| Crystal | Space group | Case | Theory | Remark | [E(slab + n Cl) − E(slab) − (n/2) E(Cl2)]/n without ZPE [eV] |
|---|---|---|---|---|---|
| tungsten carbide | No. 187 | unsupported (0001) film with a thickness of 1.28 nm, made, 9 atomic layers, W-terminated on both sides, ordered Cl adlayer of 6.8 atoms/nm² on the top surface | RPBE on rescaled r2SCAN geometries | not checked against measurements; the adsorbed atoms are so close that they probably repel and overlap | -2.09 |